DFT (LDA) run on monoclinic CoC2N2S2 in C2/m, No. 12, 2D slab, 2-layer stack finished: largest spin moment on one atom = 0.760 μB